Computed values

crystal, symmetry, system, theory, remark, result
"(2×1)-reconstructed Si(100) surface with one Si–OH and one Si–H per dimer, all Si–OH on the same side of the row", -, "O atom (in a molecule with no bond to the surface; bonded to H and C; accepting an H bond from O, donating an H bond to O) of intact adsorbed EtOH, surface concentration Γ = 0.85 nm⁻²", PBEsol ΔSCF on r²SCAN+rVV10 geometries, not checked against measurements, core-level O 1s binding-energy shift (relative to O bonded to H and C in gaseous EtOH) -1.66 eV
gaseous CCl3I⁻, -, "doublet, anion of: trichloroiodomethane", ωB97X-D3(BJ), -, Hirshfeld charge of the carbon atom -0.10 e; Hirshfeld net atomic charge on each chlorine -0.11 e; Hirshfeld charge of the iodine atom -0.58 e; Hirshfeld atomic spin population of carbon 0.42; Hirshfeld spin population per Cl atom 0.06; Hirshfeld atomic spin population of iodine 0.38
"SiO₂ (amorphous, OH surface density 4.1/nm²)", -, "etch step (*O)2SiF2 + PF5(g) → (*O)SiF3 + *OPF4 (PF5 breaking the Si-O back bond; once the site has reacted with 1 HF), fourfold-coordinated Si, initially 1.57/1.58 Å from its F neighbors and 1.59/1.61 Å from its O neighbors, 1.59 Å bond dissociates, 1.45 nm² simulation cell", rev-vdW-DF2//r²SCAN+rVV10, "r2SCAN+rVV10 missed its lab check on barriers; one patch of a glass that a learned potential made; one site of one small amorphous model; the surface is metastable, as it has a lower form", ΔE‡ relative to the adsorbed reactants 1.24 eV; transition state energy E_TS referenced to the free reactants 0.80 eV; reverse activation barrier 1.31 eV; overall barrier height (largest energy of any state relative to any preceding state) 1.24 eV
β-Si3N4, P63/m, "Mg on Si's site next to a vacancy of N, charge -2, spin 1/2, on the N site with 3 Si at a mean 1.73 Å, about Cs symmetry, nucleus: N with 3 Si at 1.72 to 1.78 Å, 1.78 Å from the atom with the most spin, mean of 2 alike", r²SCAN on HSE06 geometries, -, ¹⁴N quadrupole coupling constant e²qQ/h -2.21 MHz; net spin within the atom's Voronoi cell 0.044 electrons
MoOCl₄* → MoCl₄* + O* on Mo(110) precovered with 10.7 O/nm², -, simulation cell of 1.12 nm² in the surface plane, RPBE//rev-vdW-DF2, "the layer rearranges into a higher form than its reference, and a lower one may exist; a pose with a barely broken bond is lower; an adsorbed state may be short-lived; it may split as it lands; the layer has a lower arrangement that the search missed; the barrier may be far too high, as the path may not begin at the reactant's lowest pose", activation energy from the adsorbed reactant 1.06 eV
aqueous cleavage of the Hf-O bond of Hf(OH)3-OTi(OH)3 (a cluster model of doped or mixed HfO2) by HF2⁻, -, "3 additional explicit H₂O, etchant at 1 mol L⁻¹, path starting with binding of the new group at the metal center", ωB97M-V/SMD//B3LYP-D4, "this method missed its lab check; includes the metal's uptake of water; the metal may hold too few waters; forms with a further bridge, which can be much lower, were left out", "relative Gibbs energy of the pre-reactive complex (25 °C, separated reactants as zero) -20.2 kJ mol⁻¹; relative Gibbs energy of intermediate 1 (bond intact, new group other than H2O on the metal center, 25 °C, separated reactants = 0) -91.5 kJ mol⁻¹; ΔG of TS2 vs. separated reactants (Hf–F formation, 25 °C) -51.7 kJ mol⁻¹; Gibbs free energy of the second intermediate (bond intact, new non-water ligand on the metal) relative to the separated reactants at 25 °C -124.0 kJ mol⁻¹; Gibbs free energy of TS3 (3 H transfers) relative to the separated reactants at 25 °C -60.3 kJ mol⁻¹; free-energy change from the separated reactants to the third intermediate at 25 °C (scissile bond intact, incoming non-water group coordinated to the metal) -104.7 kJ mol⁻¹"
unsupported 6-cation-layer ZrO₂ (101) slab cleaved from the tetragonal P42/nmc phase, -, "indexed on a 3.6 × 3.6 × 5.2 Å cell, bare, doped with 1 Ge for Zr per 45 Å² cell, dopants in the middle layers", one-shot HSE06 on r²SCAN+rVV10 orbitals and geometries, not checked against measurements; the k-mesh can miss a band edge, higher of the two faces' vacuum levels minus the valence band edge energy 7.91 eV; ionization potential (IP) at the face with the lower vacuum level 7.88 eV; electron affinity referenced to the higher of the slab's two vacuum levels 2.37 eV; electron affinity χ at the face with the lower vacuum level 2.34 eV; theoretical band gap (counting any surface states) 5.5 eV
reaction Ti(N(CH3)2)2* → Ti(CH3NCH2)(N(CH3)2)* + H* on Si-terminated TiSi(210) (axes b < c < a), -, -, RPBE//rev-vdW-DF2, "the barrier may be too low, as DFT didn't follow the whole path", activation energy from the adsorbed reactant 0.76 eV
the reaction Rh(Me-amd)(CO)2* → Rh(CO)2* + Me-amd* on Rh(111), -, "Me-amd: N,N'-dimethylacetamidinate", harmonic transition-state theory on rev-vdW-DF2, this method missed its lab check on barriers, "log10 k_fwd (s⁻¹) at 200 °C 9.7; log10 k_fwd (s⁻¹) at 300 °C 10.1; log10 k_fwd (s⁻¹) at 400 °C 10.5; log10 of the reverse rate constant in s⁻¹ at 300 °C, per site at unit coverages 9.1; log10 of the reactive uptake coefficient per gas-surface collision at T = 300 °C 0.0"
substitutional Ni on the Se site in freestanding InSe monolayer, -, -, r²SCAN+rVV10, the same atoms are lower as another defect; not checked against measurements, formation energy when neutral (from fcc Ni and solid Se) 3.74 eV
a free-standing (100) film of 6 cation layers cut from monoclinic (P21/c) HfO2, -, with 1 × (O added as a peroxide) on each face per 27 Å² cell, r²SCAN+rVV10, not checked against measurements, mean bond length of peroxide O bound to 2 cations (at the face with the higher vacuum level) 2.15 Å; mean Bader charge of peroxide O bound to 2 cations (at the face with the higher vacuum level) -0.70 e
InGaZnO₄ in the amorphous phase, -, "O atom (bonded to 3 In at 2.08 to 2.13 Å), non-defective cell, melt-quench realization 6", r²SCAN with semicore states, such values missed their lab check; a learned potential made the glass, C_Q (e²qQ/h) of ¹⁷O 5.21 MHz
"surface reaction CHNCH_ads → HCN_ads + CH_ads on tetragonal MoSi₂(112), Si termination", -, -, harmonic transition-state theory on rev-vdW-DF2, this method missed its lab check on barriers; the surface itself rearranges, "log10 k_fwd (s⁻¹) at 200 °C 1.1; log10 k_fwd (s⁻¹) at 300 °C 3.2; log10 k_fwd (s⁻¹) at 400 °C 4.6; log10 of the reverse rate constant in s⁻¹ at 300 °C, per site at unit coverages -5.0"
the gas-phase dissociation GaHFCl⁻ → GaHCl⁻ + F, -, -, ωB97M-V//ωB97X-D3(BJ), not checked against measurements, reaction energy for dissociation at 0 K 4.55 eV
non-crystalline In–Ga–Zn oxide with [In]:[Ga]:[Zn] = 1:3:6, -, "Zn atom (bonded to 5 O; 2.40 Å from the defect) at interstitial H (charge -1; as a hydroxyl; nearest metals Zn at 2.4 Å, Zn at 2.4 Å, Zn at 2.6 Å, Zn at 2.7 Å and In at 2.7 Å)", r2SCAN, "not checked against measurements; a learned potential made the glass; it may ionize in a larger cell; metals trap two of the electrons, and in HSE06 such forms are almost never as stable as charge +1; without the cell's charged background, about 0.2 eV higher per unit of positive charge; with the core hole its sign may differ", initial-state Zn 1s binding energy relative to the average for zinc in the defect-free film -0.52 eV; change in the atom's initial-state Zn 1s binding energy on introducing the defect 0.06 eV
"bare NiSi(010), in the setting Pnma, whose b is the shortest axis", -, "H2 adsorbed, 1.13 nm² cell", rev-vdW-DF2//r²SCAN+rVV10, not checked against measurements; the slab has a lower form, "adsorption energy of the intact molecule, negative when bound -0.17 eV"
monoclinic ZrO₂ (P21/c), -, "epitaxial constraint: polar phase (001), biaxial strain -1%, orientation chosen by lowest energy for this phase", PBEsol, not checked against measurements, "tr(ε^S)/3 (static, relative) 20.1; clamped out-of-plane static dielectric constant with the long axis normal to the film and the 2-fold axis in-plane 16.7; average high-frequency dielectric constant ε_∞ 5.34; smallest principal static relative permittivity, strain-clamped 16.4; intermediate principal static dielectric constant (strain-clamped) 21.3; highest principal static relative permittivity at constant strain 22.5"
cubic In₂O₃, -, "nitrogen incorporated on the oxygen sublattice complexed with tungsten incorporated on the indium sublattice, charge +2, on the In site with 6 O at 2.13 to 2.23 Å, atom: O with 1 W at 1.91 Å and 3 In at 2.29 to 2.42 Å, 1.9 Å from the defect", PBEsol ΔSCF on r²SCAN geometries, such values missed their lab check, O 1s core-level binding energy shift from the defect-free crystal 1.35 eV
clean Pt(111) surface, -, "reaction Hf(NMe2)4 → C8H23HfN4* + H* (by C-H scission; Hf(NMe2)4 = tetrakis(dimethylamido)hafnium) at a full inhibitor layer of bis(dimethylamino)dimethylsilane (bound by SiMe2(NMe2)2 → SiC6H17N2* + ½ H2; 1.2 per nm²), 1.67 nm² supercell, gas pressure 10 Pa", transition-state theory on optB88-vdW//r²SCAN+rVV10, not checked against measurements; an unconfirmed saddle; other bonds change too; with estimated vibrations, "Arrhenius activation energy of the surface reaction starting from the adsorbed state at 250 °C 0.67 eV; log k (base 10, k in s⁻¹) for the surface reaction from the adsorbed state at 250 °C 6.6; decadic logarithm of the reverse reaction rate constant, k in s⁻¹, at 250 °C 5.7; log10 of the reaction probability at 250 °C -3.6"
gas-phase reaction Ge(CH2tBu)Cl3 → GeCl3 + CH2tBu, -, -, a collision-limit estimate on CCSD(T)//PBE0-D3(BJ), not checked against measurements, "log10(k∞,max/s⁻¹) at 200 °C -16.2; log10(k∞,max/s⁻¹) at 300 °C -9.8; log10(k∞,max/s⁻¹) at 400 °C -5.3"
Al, "Fm3̄m, cubic", "H_i-O_i defect pair, supercell with 108 lattice sites", PBEsol on rescaled r²SCAN geometries, "not checked against measurements; takes r2SCAN's k-mesh correction, which is too large for this functional; only an order of magnitude, with no vibrational entropy", log10 of the equilibrium association constant K = [XY]/([X][Y]) in dilute solution at 100 °C (pair and free-solute concentrations per host atom) 2.1; log10 of the equilibrium association constant K = [XY]/([X][Y]) in dilute solution at 400 °C (pair and free-solute concentrations per host atom) 1.6
4H-SiC, -, interstitial nickel atom, HSE06, a lower state may be missing; this method missed its lab check on levels, emission FWHM at 300 K for electron capture in charge state +1 0.46 eV
COH(a) → CO(a) + H(a) on the Ir(211) facet, -, -, rev-vdW-DF2, not checked against measurements, "surface reaction energy ΔE, each adsorbate in its own cell -1.14 eV"
aqueous [Zn(CH2N5)(OH)(H2O)2], -, "tetrahedral, singlet, ligand bound by 1 ring N; ligand, in any protonation state: 5-aminotetrazolate", B3LYP-D4/C-PCM with 12 explicit outer waters, -, average Zn–N bond distance to the ligand ring 2.000 Å; average Zn–O(hydroxide) bond length 1.911 Å; average Zn–OH₂ bond length 2.049 Å; number of hydrogen bonds accepted from the solute by outer-shell water molecules 4; number of hydrogen bonds accepted from outer-sphere water molecules 5
Cl₂ adsorbed at the bare (110) facet of RuAl, -, "coverage 1.00 per nm², reacted: split into 2 × Cl (on Al and Ru), 1 Cl-Cl bond opened", r²SCAN+rVV10, -, shortest Cl-Ru bond length between adsorbate and surface 2.46 Å; shortest Cl-Al bond length between adsorbate and surface 2.38 Å
amorphous In-Ga-Zn oxide (In:Ga:Zn = 1:2:1), -, "18 In atoms, defect-free, quenched sample 2", LAK on r²SCAN geometries, "such values missed their lab check, which had only other elements; a learned potential made the glass", "absolute indium-115 quadrupolar coupling C_Q averaged over all indium atoms 214 MHz; mean abs(C_Q) of ¹¹⁵In (10 sites, In–O CN = 5) 223 MHz; mean abs(C_Q) of ¹¹⁵In (6 sites, In–O CN = 6) 184 MHz"
TS1 structure on the aqueous-phase pathway for B–O scission of B(OH)₂-OB(OH)₂ (a molecular model of B₂O₃) by the HF₂⁻ anion, -, "3 further explicit waters, etchant at 1 mol/L, associative path; at this point: B-F forms and H transfer", B3LYP-D4/C-PCM, -, length of the B–O bond to the leaving group 1.414 Å; magnitude of the imaginary frequency ν‡ 260 cm-1; forming B–F bond distance 1.925 Å; attack angle relative to the bond to the leaving group 100 degrees
Ti₂N, "P4₂/mnm, tetragonal", "copper incorporated on the titanium sublattice, chemical potentials bounded by the elemental phases or spontaneous vacancy formation, competing compounds not considered", r2SCAN, not checked against measurements, dissolution energy of Cu from bulk Cu (Ti-rich) 3.29 eV; dissolution energy of Cu from bulk Cu (N-rich) 1.09 eV
MgO, "Fm3̄m, cubic", "oxygen vacancy defect complexed with an interstitial hydrogen atom, charge +1, Oh symmetry, local vibrational mode: the only one, 3-fold degenerate", r2SCAN, the H fills the vacancy, ν_harm 1005 cm-1; harmonic vibrational frequency ω calculated with the smaller number of displacements used for comparing DFT functionals 1009 cm-1; harmonic frequency with the defect's H replaced by D 737 cm-1
bare W(110) versus amorphous SiO2 with 4.1 OH per nm², -, "initial uptake of HfCl4 after the inhibitor trichloro(propyl)silane (100 Pa; a layer with a one-molecule gap in each cell wherever it stays), precursor at 10 Pa", transition-state theory on optB88-vdW//r²SCAN+rVV10 (no better than guessing on published processes), "r2SCAN+rVV10 missed its lab check on sticking probabilities; first steps on ideal surfaces, not a film's selectivity; one patch of a glass that a learned potential made; the slab has a lower form; this approach missed its lab check on selectivity; uptake on W(110) is rough", log10(R_W(110)/R_SiO₂) for uptake at 150 °C 0.0; log10(R_W(110)/R_SiO₂) for uptake at 250 °C 0.0
V_O in a-Ga-Zn-O (Ga:Zn = 2:1), -, 168-atom model no. 7, DD-PBE0 + transition-state theory with r²SCAN prefactors, a learned potential made the glass; not checked against measurements; corrected for the glass's own relaxation, "log10 D (cm²/s) at 100 °C, q = +2 -26.9; log10 D (cm²/s) at 200 °C, q = +2 -21.5; log10 D (cm²/s) at 300 °C, q = +2 -18.0; log10 D (cm²/s) at 400 °C, q = +2 -15.6"
α-quartz GeO2, P3121, "vacancy of Ge, charge -3, spin 1/2, about C1 symmetry, nucleus: O with 2 Ge at 1.73 to 1.89 Å, part of the defect, 3.89 Å from the atom with the most spin", r²SCAN on HSE06 geometries, this charge is never the stable one; in a test radical the isotropic part was over 25% off the all-electron value, Fermi contact hyperfine coupling a_iso of ¹⁷O 0.08 MHz; ¹⁷O dipolar hyperfine coupling T (A∥ = a_iso + 2T) -0.14 MHz